Calculated properties

monoclinic HfO$_{2}$ (P2$_{1}$/c, monoclinic), point defect Si$_{\mathrm{Hf}}$, spin-polarized, total moment 1 μB at charge state +1 and 0 μB at charge state 0 by DD-r2SCAN (remark: such values missed their lab check) -> effective phonon energy (charge +1, along the +1/0 configuration coordinate) 28 meV, relaxation energy (charge 0, from the geometry of charge +1) 1.64 eV, Huang Rhys factor (charge 0, from the geometry of charge +1) 47, effective phonon energy (charge 0, along the +1/0 configuration coordinate) 31 meV, emission width at 0 K (electron capture at charge +1) 0.63 eV
β-N$_{4}$Si$_{3}$, point defect Cd$_{\mathrm{Si}}$, spin-polarized, total moment 2 μB at charge state 0 and 1 μB at charge state -1 by r²SCAN (remark: the spin is unsure; such values missed their lab check) -> effective phonon energy (charge 0, along the 0/-1 configuration coordinate) 44 meV, relaxation energy (charge -1, from the geometry of charge 0) 0.37 eV, Huang Rhys factor (charge -1, from the geometry of charge 0) 4.4, effective phonon energy (charge -1, along the 0/-1 configuration coordinate) 59 meV, emission width at 0 K (electron capture at charge 0) 0.47 eV
GaN, point defect Sr$_{\mathrm{Ga}}$, spin-polarized, total moment 2 μB at charge state +1 and 1 μB at charge state 0 by r²SCAN (remark: one charge would lose its carrier to a band; such values missed their lab check) -> effective phonon energy (charge +1, along the +1/0 configuration coordinate) 15 meV, relaxation energy (charge 0, from the geometry of charge +1) 0.30 eV, Huang Rhys factor (charge 0, from the geometry of charge +1) 9.3, effective phonon energy (charge 0, along the +1/0 configuration coordinate) 21 meV